SnO (space group Cmc2₁, orthorhombic), P = 0.5 GPa / DFT (LDA) / mean electron mass 0.26 electron masses
In₂ScAlN₄ (space group Cm, monoclinic), uniaxial [100] strain of -1% / r²SCAN+rVV10 / mean electron mass 0.21 electron masses
BiAsSe2Te, sheet, +2% biaxial strain in its plane / TPSS / mean electron mass 0.09 electron masses
LuAlO3 (space group R3c), on the lattice of InAlO3 / DFT-r2SCAN / mean electron mass 0.39 electron masses
SrMgFeH₆ (space group F4̄3m, cubic) / DFT-PBEsol / mean electron mass 0.87 electron masses
AlB₃N₃P (space group Imm2, orthorhombic) / DFT-r2SCAN / mean electron mass 0.53 electron masses
CsLiTa2O6 (space group Fm-3m) / DFT-PBE / mean electron mass 0.40 electron masses
GaAlSb2 (space group Pm), +1.6% uniaxial strain along [010] / DFT-PBEsol (remark: doubtful: the gap is so narrow that the bands may be inverted) / mean electron mass 0.03 electron masses
HfWO₅ (space group C2/m, monoclinic), Cm chemical order, 86% hetero-pairs / DFT-PBEsol (remark: doubtful) / mean electron mass 0.47 electron masses
MgVAsO₆ (space group Cm, monoclinic), P = 1.5 GPa / optB88-vdW / mean electron mass 1.30 electron masses
ZrSiO₄ (space group I4₁/amd, tetragonal), +0.5% isotropic strain within the (100) plane / DFT-PBE (remark: doubtful) / mean electron mass 3.14 electron masses
MgSiO₃ (space group R3c, rhombohedral), -2.4% isotropic strain within the (0001) plane / DFT-PBE / mean electron mass 0.45 electron masses
double perovskite MgBa₂TeO₆ / DFT-PBEsol / mean electron mass 0.34 electron masses
InGaAlP₃ (space group P3m1, trigonal), applied [11̄00]–[0001] shear of +2.4% / DFT-PBE / mean electron mass 0.11 electron masses
cubic BaZrO3 (space group Pm-3m), +2.4% uniaxial strain along [111], other dimensions held / GLLB-SC / mean electron mass 0.59 electron masses
Hf₃ZrSe₈ (space group C2/m, monoclinic), +2% (100) biaxial strain, out-of-plane dimension fixed / r²SCAN+rVV10 (remark: doubtful) / mean electron mass 0.56 electron masses
ilmenite NaBiO₃ (space group R3̄, rhombohedral), applied [112̄0]–[11̄00] shear of +5.4% / PBE+D3 / mean electron mass 0.35 electron masses
Pb5CdTe6 (space group C2/m), +2% uniaxial strain along [100] / DFT-PBEsol (remark: doubtful: the gap is so narrow that the bands may be inverted) / mean electron mass 0.17 electron masses
CsKMgSe₂ (space group P4̄m2, tetragonal), P = 1.5 GPa / DFT-r2SCAN / mean electron mass 0.42 electron masses
K₂TaNbO₆ (space group Pmm2, orthorhombic), applied [001]–[100] shear of +3.6% / DFT-PBE (remark: doubtful: the cells may differ in a second way, such as a distortion that only some of them made, so their differences needn't come from the stated change) / mean electron mass 0.48 electron masses
CsY₂CuS₄ (space group Cmcm, orthorhombic) / DFT-PBEsol / mean electron mass 0.68 electron masses
In₂GaYN₄ (space group Pm, monoclinic), uniaxial strain ∥ [001]: +2%, transverse dimensions constant / DFT-PBEsol / mean electron mass 0.11 electron masses
Hf₃ZrO₈ (space group Pmm2, orthorhombic), uniaxial [001] strain of +0.5% / DFT (LDA) / mean electron mass 0.91 electron masses
Sc₄YInN₆ (space group Pm, monoclinic) / DFT-PBEsol / mean electron mass 0.25 electron masses